Task: estimate the MACE-MPA-0 (machine-learned potential) result for TiVSn2S8 (space group C2/m).
Answer: shear modulus (Hill average) 23.32 GPa and Young's modulus (Hill average) 59.22 GPa

Q: What does PET-OMat-S (machine-learned potential) give for tetragonal Al$_8$LaY$_3$ (space group #122)?
A: The formation energy is -0.53 eV per atom.